{"formula": "ordered Ba₀.₅Sr₀.₅Dy₂O₄", "sg": "Pmc2₁", "xc": "r²SCAN", "electron-phonon coupling strength calculated with r2SCAN for 0.05 added electrons per atom": 0.358, "logarithmic average phonon frequency ω_log at a doping of 0.05 electrons per atom in r2SCAN [meV]": 24.4, "T_c (anisotropic, r2SCAN, 0.05 e⁻/atom doping) [K]": 0.5, "r2SCAN superconducting T_c for n-type doping of 0.05 electrons/atom [K]": 0.5}
{"formula": "cotunnite-type CaF₂", "xc": "r²SCAN", "electron-phonon coupling strength calculated with r2SCAN for 0.05 added electrons per atom": 0.55, "logarithmic average phonon frequency ω_log at a doping of 0.05 electrons per atom in r2SCAN [meV]": 15.7, "T_c (anisotropic, r2SCAN, 0.05 e⁻/atom doping) [K]": 3.0, "r2SCAN superconducting T_c for n-type doping of 0.05 electrons/atom [K]": 2.8}
{"formula": "Ag₂ZnO₄", "sg": "I4₁/amd", "xc": "r²SCAN", "electron-phonon coupling strength calculated with r2SCAN for 0.05 added electrons per atom": 0.435, "logarithmic average phonon frequency ω_log at a doping of 0.05 electrons per atom in r2SCAN [meV]": 20.8, "T_c (anisotropic, r2SCAN, 0.05 e⁻/atom doping) [K]": 2.6, "r2SCAN superconducting T_c for n-type doping of 0.05 electrons/atom [K]": 1.3}
{"formula": "Bi₂TeS₂", "sg": "R3m", "xc": "r²SCAN", "electron-phonon coupling strength calculated with r2SCAN for 0.05 added electrons per atom": 0.45, "logarithmic average phonon frequency ω_log at a doping of 0.05 electrons per atom in r2SCAN [meV]": 6.9, "T_c (anisotropic, r2SCAN, 0.05 e⁻/atom doping) [K]": 0.5, "r2SCAN superconducting T_c for n-type doping of 0.05 electrons/atom [K]": 0.4}
{"formula": "orthorhombic GeSe", "xc": "r²SCAN", "remark": "the doped crystal may be unstable", "electron-phonon coupling strength calculated with r2SCAN for 0.05 added electrons per atom": 0.59, "logarithmic average phonon frequency ω_log at a doping of 0.05 electrons per atom in r2SCAN [meV]": 10.7, "T_c (anisotropic, r2SCAN, 0.05 e⁻/atom doping) [K]": 2.6, "r2SCAN superconducting T_c for n-type doping of 0.05 electrons/atom [K]": 2.5}
{"formula": "BiGaO₄", "sg": "Cmmm", "xc": "r²SCAN", "electron-phonon coupling strength calculated with r2SCAN for 0.05 added electrons per atom": 0.43, "logarithmic average phonon frequency ω_log at a doping of 0.05 electrons per atom in r2SCAN [meV]": 36.0, "T_c (anisotropic, r2SCAN, 0.05 e⁻/atom doping) [K]": 2.9, "r2SCAN superconducting T_c for n-type doping of 0.05 electrons/atom [K]": 2.3}
{"formula": "Sc2O2S", "sg": "P63/mmc", "xc": "r²SCAN", "electron-phonon coupling strength calculated with r2SCAN for 0.05 added electrons per atom": 1.06, "logarithmic average phonon frequency ω_log at a doping of 0.05 electrons per atom in r2SCAN [meV]": 30.8, "T_c (anisotropic, r2SCAN, 0.05 e⁻/atom doping) [K]": 25.2, "r2SCAN superconducting T_c for n-type doping of 0.05 electrons/atom [K]": 27.6}
{"formula": "orthorhombic CaTiO₃", "xc": "r²SCAN", "electron-phonon coupling strength calculated with r2SCAN for 0.05 added electrons per atom": 0.164, "logarithmic average phonon frequency ω_log at a doping of 0.05 electrons per atom in r2SCAN [meV]": 39.7, "T_c (anisotropic, r2SCAN, 0.05 e⁻/atom doping) [K]": 0.0, "r2SCAN superconducting T_c for n-type doping of 0.05 electrons/atom [K]": 0.0}